With HSE06, we obtain for a Si dangling bond (backed by three N) near the interface of SiO2 on Si3N4 (a-Si3N4 side of interface 1, d = 6.8 Å) (remark: one site in one model; a metastable level; a nearby site is lower; a lower state of another sort isn't counted; this method missed its lab check) an E(0/-1) − EV, with EV of amorphous Si3N4 of 3.26 eV.